Simulation summary

formula & space group & theory & E_f [eV/atom] \\
\hline
tetragonal AlMn4Ti5 & P4/mmm, No. 123 & r²SCAN & -0.20 \\